bare TiN(100) slab, reaction Ru(tmm)(CO)3 → Ru(tmm)(CO)2* + CO* (Ru(tmm)(CO)3 = tricarbonyl(trimethylenemethane)ruthenium) at a full inhibitor layer of 1-octanethiol (bound by OctSH → C8H17S* + ½ H2; 5.6 per nm²), 10 Pa gas pressure, 1.78 nm² cell by transition-state theory on optB88-vdW//r²SCAN+rVV10 (remark: not checked against measurements; from a constrained structure, not a true saddle; the final products' energy is unknown; with estimated vibrations) → log10 of the site-normalized net reaction rate in s⁻¹ at 150 °C, with competing channels neglected -78.6, log10 of the site-normalized net reaction rate in s⁻¹ at 250 °C, with competing channels neglected -64.1, log10 of the site-normalized net reaction rate in s⁻¹ at 350 °C, with competing channels neglected -54.1
non-crystalline HfO2 with 6.7 surface OH groups per square nanometer, reaction O-[C6H12BO2]* + Hf(NMe2)4 → O-Hf(NMe2)3* + [C6H12BO2]NMe2 (Hf(NMe2)4 = tetrakis(dimethylamido)hafnium) at a full inhibitor layer of pinacolborane (bound by HBpin + H* → BC6H12O2* + H2; 3.3 per nm²), less one molecule per cell,, 10 Pa gas pressure, 1.19 nm² cell by transition-state theory on optB88-vdW//r²SCAN+rVV10 (remark: not checked against measurements; from a constrained structure, not a true saddle; one patch of a glass that a learned potential made; the true top may be higher; with estimated vibrations) → log10 of the site-normalized net reaction rate in s⁻¹ at 150 °C, with competing channels neglected -12.8, log10 of the site-normalized net reaction rate in s⁻¹ at 250 °C, with competing channels neglected -11.8, log10 of the site-normalized net reaction rate in s⁻¹ at 350 °C, with competing channels neglected -11.1
bare tungsten(110), reaction HfCl4 → HfCl3* + Cl* at a full inhibitor layer of 1-octanethiol (bound by OctSH → C8H17S* + ½ H2; 6.1 per nm²), less one molecule per cell,, supercell area of 1.48 nm² by rev-vdW-DF2//r²SCAN+rVV10 (remark: not checked against measurements; the inhibitors move aside, over an unknown barrier; the top may be a constrained point on the way into the layer) → apparent activation energy relative to the separated reactants 0.97 eV, ΔETS = ETS(with inhibitor) − ETS(without inhibitor), best site on each surface 3.59 eV
bare ruthenium(0001), reaction HfCl4 → HfCl3* + Cl* at a full inhibitor layer of acetone (bound by acetone → C3H5O* + ½ H2; 4.4 per nm²), less one molecule per cell,, 10 Pa gas pressure, 1.57 nm² cell by transition-state theory on rev-vdW-DF2//r²SCAN+rVV10 (remark: not checked against measurements; from a constrained structure, not a true saddle; the inhibitors move aside, over an unknown barrier; the product can fall back, so it assumes a further step that takes 1 s; with estimated vibrations) → log10 of the site-normalized net reaction rate in s⁻¹ at 150 °C, with competing channels neglected 1.6, log10 of the site-normalized net reaction rate in s⁻¹ at 250 °C, with competing channels neglected -1.2, log10 of the site-normalized net reaction rate in s⁻¹ at 350 °C, with competing channels neglected -3.1